Computed values

compound, space group, theory, remark, Pugh ratio (K/G), longitudinal elastic wave velocity (v_l) [km/s], transverse acoustic velocity [km/s], v_m [km/s], T_Debye [K], theoretical minimum κ_L [W/mK]
Ca₃GeSe₄, Pmm2, r2SCAN+rVV10, -, 1.57, 4.78, 2.80, 3.11, 315, 0.67
C₁₂H₁₄N₂O, P2₁, r2SCAN+rVV10, -, 2.21, 3.89, 2.06, 2.31, 330, 1.0
YbCuGa3, C2/m, r2SCAN meta-GGA, "metallic, and in good metals electrons carry most of the heat", 2.04, 3.99, 2.18, 2.43, 277, 0.68
Rh2O3(II)-type In₂O₃, -, r2SCAN meta-GGA, -, 2.44, 6.16, 3.17, 3.55, 457, 1.3
AsC₂S₃Y₆, C2/m, r2SCAN meta-GGA, "metallic, and in good metals electrons carry most of the heat", 1.40, 6.26, 3.79, 4.19, 456, 1.0
intermetallic Nb₃Ir₄Zn, P4/mmm, r2SCAN meta-GGA, "metallic, and in good metals electrons carry most of the heat", 2.60, 5.08, 2.56, 2.87, 344, 0.92
SrTeO₃·H₂O, P2₁/c, r2SCAN+rVV10, -, 2.59, 3.87, 1.95, 2.19, 274, 0.76
ZnFeSnO4, P4122, r2SCAN+U, -, 2.65, 6.28, 3.15, 3.53, 463, 1.4
lanthanum iridium silicide (LaIr₂Si), I4₁/amd, r2SCAN meta-GGA, "metallic, and in good metals electrons carry most of the heat", 2.45, 4.67, 2.40, 2.69, 300, 0.74
chromium niobium selenide (CrNbSe₄), P2/m, r2SCAN+rVV10, "metallic, and in good metals electrons carry most of the heat", 1.81, 3.24, 1.83, 2.03, 215, 0.48
intermetallic YZr₂Zn₉, R3̄m, r2SCAN meta-GGA, "metallic, and in good metals electrons carry most of the heat", 1.74, 5.02, 2.86, 3.18, 372, 0.92
ClDyH₂O₂, P2₁/m, r2SCAN+rVV10, -, 2.01, 4.11, 2.24, 2.50, 330, 0.94